Simulation summary

HSE12s+SOC run on rhombohedral TaNbC2 (11-20) [No. 160], 9.3 Å slab finished: density of states within about 0.2 eV of the Fermi level = 0.222 states/eV per atom